First-principles data

When the reaction O-[C4H12NSi]* + Hf(MeCp)2Me(OMe) → O-Hf(MeCp)2(OMe)* + [C4H12NSi]Me (Hf(MeCp)2Me(OMe) = methoxo(methyl)bis(methylcyclopentadienyl)hafnium) at a full inhibitor layer of bis(dimethylamino)dimethylsilane (bound by SiMe2(NMe2)2 + H* → SiC4H12N* + C2H7N; 2.1 per nm²) on a-SiO2 slab with 4.1 surface OH per nm² (supercell area of 1.45 nm²) is calculated with HSE06-D3(BJ)//r²SCAN+rVV10 (remark: not checked against measurements; a higher saddle may lie on the way; an unconfirmed saddle; one patch of a glass that a learned potential made; the slab has a lower form), the ETS relative to the separated reactants is 1.98 eV and the ΔE‡ (from the adsorbed state) is 2.99 eV.
We ran rev-vdW-DF2//r²SCAN+rVV10 on the reaction HfCl4 → HfCl3* + Cl* at a full inhibitor layer of isopropanol (bound by iPrOH → C3H7O* + ½ H2; 4.0 per nm²) on clean W(110) (supercell area of 1.48 nm²) (remark: not checked against measurements; the inhibitors move aside, over an unknown barrier; the top may be a constrained point on the way into the layer) and found that its ETS relative to the separated reactants is 0.72 eV and its ΔETS = ETS(with inhibitor) − ETS(without inhibitor), best site on each surface is 3.34 eV.
We ran r²SCAN+rVV10 on the reaction [C6H17N2Si]* + HfCp(OMe)3 → OMe* + [C6H17N2Si]Hf(C5H5)(OMe)2* (HfCp(OMe)3 = (cyclopentadienyl)trimethoxohafnium) at a full inhibitor layer of bis(dimethylamino)dimethylsilane (bound by SiMe2(NMe2)2 → SiC6H17N2* + ½ H2; 1.9 per nm²) on clean Ru(0001) (supercell area of 1.57 nm²) (remark: not checked against measurements; from a constrained structure, not a true saddle) and found that its ETS relative to the separated reactants is 1.83 eV and its ΔE‡ (from the adsorbed state) is 2.61 eV.
When the reaction Ru(PhEt)(Et-chd·H)* + H2 → RuH(PhEt)(Et-chd·H)* + H* (with that H on an atom that held the fragment) on O-Ru(PhEt)(Et-chd·H)* on a-Al2O3 (7.2 OH per nm²), formed by reaction of Ru(PhEt)(Et-chd) with O-H* (supercell area of 1.11 nm²) is calculated with ωB97M-V//r²SCAN+rVV10 (remark: not checked against measurements; a lower path may exist; one patch of a glass that a learned potential made; the reference surface relaxed to a lower form; the slab has a lower form; the surface rearranged as it relaxed), the ETS relative to the separated reactants is 0.72 eV.